Simulation summary

AM05 run on SiGe2 (space group Cm) finished: computed band gap = 0.6 eV
HSE06 run on KHI2 (space group I4/mcm), -1.5% equibiaxial strain in (001) finished: computed band gap = 4.7 eV
HSE06 run on Ti2B (space group R3m) finished: computed band gap = 0.0 eV
PBEsol+D3 run on GaBP2 (space group R3m), uniaxial strain ∥ [1-100]: +3% finished: computed band gap = 0.3 eV
HSE06 run on KNaTeBr6 (space group P312), uniaxial strain ∥ [11-20]: +0.5% finished: computed band gap = 3.3 eV
HSE06 run on InSe (space group Pnnm), keeping the InS lattice finished: computed band gap = 1.4 eV [expt.: unstrained InSe (phase not stated): band gap = 1.32 eV (0 K)]
SCAN+rVV10 run on Au2SiSe3 (space group Cmc21) finished: computed band gap = 1.0 eV
GW (G0W0 from HSE06) run on In2GaAlS4 (space group I-4) finished: computed band gap = 2.6 eV